Computed values

Formula	Case	Functional	Remark	Result
reaction SiH4* → SiH3* + H* on Si-terminated ZrSi2(021) (axes c < a < b)	-	RPBE//rev-vdW-DF2	not checked against measurements	energy of reaction with all species adsorbed separately -1.23 eV
AlH3F(a) → AlH3(a) + F(a) on the Ru(0001) facet	-	optB88-vdW//rev-vdW-DF2	this method puts whole depositions too far uphill	energy of reaction with all species adsorbed separately 1.83 eV
CH2CN* → CH2* + CN* on Si-terminated NiSi2(111)	-	rev-vdW-DF2	not checked against measurements	energy of reaction with all species adsorbed separately 0.68 eV
reaction Ni(Cp)* → Ni* + (Cp)* on Al/Ni-terminated NiAl(110)	-	rev-vdW-DF2	this method puts whole depositions too far uphill	energy of reaction with all species adsorbed separately 1.39 eV
the reaction Mo(PhEt)2* + O* → Mo(cyclo[C(CHCH3)CHCHCHCHCH])(PhEt)* + OH* on Mo(321)	PhEt: ethylbenzene	optB88-vdW//rev-vdW-DF2	this method puts whole depositions too far uphill; close to its periodic image, so may depend on the cell's size	energy of reaction with all species adsorbed separately 0.10 eV
dissociation of adsorbed Al(CH3)3Br into Al(CH3)3* and Br* on Al-terminated Al3Ta(110)	-	optB88-vdW//rev-vdW-DF2	this method puts whole depositions too far uphill	energy of reaction with all species adsorbed separately -0.30 eV
CH3C(O)CHC(O)O(a) → CH3C(O)CHCO(a) + O(a) on the Cu(111) facet	-	optB88-vdW//rev-vdW-DF2	not checked against measurements	energy of reaction with all species adsorbed separately 0.86 eV
surface reaction SiClI* → SiI* + Cl* on the Ni-terminated δ-Ni2Si(100) surface (axes b < a < c)	-	r2SCAN+rVV10//rev-vdW-DF2	not checked against measurements; an adsorbate has partly split; a bond is so stretched that an adsorbate may be little more than its pieces	energy of reaction with all species adsorbed separately 0.07 eV
otherwise H-covered GaN(0001), with one Sc atom in the nearest like top site that isn't bonded to the site	reaction NH2* + H* → NH3(g) (recombinative desorption) at two neighbouring top atoms (Ga-NH2 and Ga-H), H on three top atoms in four, 1.05 nm² cell	r2SCAN+rVV10	not checked against measurements; the surface rearranged as it relaxed	E_rxn to fully separated products 3.05 eV; surface reaction energy excluding product desorption 2.00 eV; ΔE_des of the gaseous product 1.05 eV
SiH3CH3(a) → SiH2CH3(a) + H(a) on the W(110) facet	-	r2SCAN+rVV10//rev-vdW-DF2	not checked against measurements	energy of reaction with all species adsorbed separately -0.41 eV
NHNH(ads) → NHN(ads) + H(ads) on HfN(100) with mixed Hf/N termination	-	rev-vdW-DF2	not checked against measurements; the program warned about an electronic state	energy of reaction with all species adsorbed separately 0.34 eV
(111) surface of rhodium carrying 1.0 Br per nm² on the terrace	etch step *RhBr2 + *Br → RhBr3(g) (the Rh is an adatom, and takes Br from the terrace), 0.99 nm² surface cell	RPBE//r2SCAN+rVV10	not checked against measurements; its electronic state is in doubt; r2SCAN+rVV10's magnetism here may be an artefact; the open-shell product is less sure	ΔE to the separated products 3.59 eV; E_des (from the most stable adsorbed form found) 3.38 eV
Si(100)-(2×1):H with one H per dimer atom	reaction Ru(C6H6)(chd) → RuC12H14(H)* (in which its Ru-C bond parts, with what it took from the surface in brackets; Ru(C6H6)(chd) = (benzene)(1,3-cyclohexadiene)ruthenium), 1.18 nm² supercell	r2SCAN+rVV10	not checked against measurements	adsorbed-product state energy with respect to the isolated reactants -0.51 eV
amorphous Al2O3 surface with an OH density of 7.2 nm⁻²	reaction O-H* + HfCp(OMe)3 → O-Hf(OMe)3* + CpH (HfCp(OMe)3 = (cyclopentadienyl)trimethoxohafnium), 1.11 nm² supercell	ωB97M-V//r2SCAN+rVV10	not checked against measurements; one patch of a glass that a learned potential made; other bonds change too; the slab has a lower form	adsorbed-product state energy with respect to the isolated reactants -2.96 eV; reaction energy to the fully separated products, referenced to the separated reactants -2.30 eV; gaseous product desorption energy 0.66 eV
amorphous SiO2 surface with an OH density of 4.1 nm⁻²	reaction CCTBA → Co2(CO)5(C6H10)* + CO (CCTBA = dicobalt hexacarbonyl tert-butylacetylene), 1.45 nm² supercell	ωB97M-V//r2SCAN+rVV10	not checked against measurements; its electronic state is in doubt; one patch of a glass that a learned potential made; the slab has a lower form	adsorbed-product state energy with respect to the isolated reactants 0.13 eV; reaction energy to the fully separated products, referenced to the separated reactants 0.40 eV; gaseous product desorption energy 0.27 eV
IrO(CH2CHCHCH2)* → IrO* + CH2CHCHCH2* on Ir(211)	-	optB88-vdW//rev-vdW-DF2	this method puts whole depositions too far uphill	energy of reaction with all species adsorbed separately -0.77 eV
reaction AlHI2(a) → AlHI(a) + I(a) on Al-terminated γ-TiAl(110)	-	rev-vdW-DF2	this method puts whole depositions too far uphill	energy of reaction with all species adsorbed separately 0.21 eV
reaction Mo(N(CH3)2)3(NH2)* → Mo(N(CH3)2)2(NH2)* + N(CH3)2* on Mo/N-terminated β-Mo2N(001)	-	RPBE//rev-vdW-DF2	this method puts whole depositions too far uphill	energy of reaction with all species adsorbed separately -0.52 eV
amorphous phase of La2Si2O7	reaction Si-O + H2O → Si-OH + H-O of one molecule with one Si-O bond, for cleavage of one typical Si–O bond of length 1.59 Å, Si center bound to 4 O, departing O bound to 1 Si and 2 La, angles at O of 95° and 119° to the bond	r2SCAN+rVV10	this method missed its lab check on reaction energies; a learned potential made the glass; other bonds change too; the search is unsure in glasses with a metal; the attacked bond doesn't fully break	energy of reaction from the separated gas molecule and glass, negative when energetically favored 0.60 eV
AlHCl(ads) → AlCl(ads) + H(ads) on RhAl(110) with mixed Al/Rh termination	-	RPBE//rev-vdW-DF2	this method puts whole depositions too far uphill; a bond is so stretched that an adsorbate may be little more than its pieces	energy of reaction with all species adsorbed separately -0.12 eV
CH3CH2CH2* -> CH3CHCH2* + H* on PtSi(011) with Si termination, in the b < a < c setting	-	optB88-vdW//rev-vdW-DF2	not checked against measurements	energy of reaction with all species adsorbed separately -0.12 eV
dissociation of adsorbed RuH2(PF3)2 into RuH(PF3)2* and H* on Al-terminated RuAl(100)	-	RPBE//rev-vdW-DF2	this method puts whole depositions too far uphill	energy of reaction with all species adsorbed separately 0.59 eV
otherwise clean Si(001)-2×1, with its top layer of Ge	reaction SiH2* → SiH* + H* (decomposition of an adsorbed fragment; the group's H moves to a surface Ge atom that is bonded to its site) bridging neighbouring atoms of two dimers in one row (Ge and Ge), 2.36 nm² cell	HSE06-D3(BJ)//r2SCAN+rVV10	not checked against measurements; the reference surface relaxed to a lower form	net energy change on reaction, ΔE 0.45 eV; reaction energy to the product, at the best site found -0.24 eV
amorphous HfO2 surface with an OH density of 6.7 nm⁻²	reaction CH3S* + H* → MeSH at a full inhibitor layer of methanethiol (bound by MeSH + OH* → CH3S* + H2O; 3.3 per nm²), 1.19 nm² supercell	rev-vdW-DF2//r2SCAN+rVV10	r2SCAN+rVV10 missed its lab check on layers' densities and losses; one patch of a glass that a learned potential made	reaction energy to the adsorbed products 0.72 eV; reaction energy ΔE, products fully separated 1.98 eV; gaseous product desorption energy 1.26 eV